Calculated properties

1. diamond cubic elemental silicon, Zn–B complex (Zn_Si–B_Si), charge 0, spin 1/2, about Cs symmetry, nucleus: Si with 4 Si at 2.36 to 2.37 Å, 3.81 Å from the atom with the most spin, mean of 2 alike, the higher in isotropic coupling's size of 2 such: r2SCAN on HSE06 geometries (remark: the ground state is unsure; probably depends on the cell's size; the isotropic part lacks core polarization) Si-29 contact hyperfine constant -11.4 MHz, ²⁹Si anisotropic HFCC A_aniso (A∥ = A_iso + 2A_aniso) -3.98 MHz